Task: estimate the Stillinger-Weber (force field) result for ordered ZnSe0.75Te0.25 (Pmm2).
Answer: VRH shear modulus G 32.10 GPa, Hill-averaged Young's modulus 83.96 GPa, polycrystalline Poisson's ratio ν (Hill average) 0.308, isotropic aggregate V_P 4.646 km s⁻¹, transverse sound velocity v_t of the polycrystalline aggregate 2.449 km s⁻¹ and Debye temperature from elastic constants 281.5 K